Simulation summary

At the ωB97X-D3(BJ) level, the transition state of the gas-phase oxygen transfer Ir(hfac)(CO)2 + N2O → IrO(hfac)(CO)2 + N2 (singlet path, step 1 of 2; hfac: hexafluoroacetylacetonate) shows a r(N–O) of the scissile bond of 1.64 Å, a MBO(N–O) for the bond broken during the reaction of 0.54, an Ir–O distance (bond formed in the reaction) of 2.18 Å and a MBO(Ir–O) for the bond formed during the reaction of 0.54.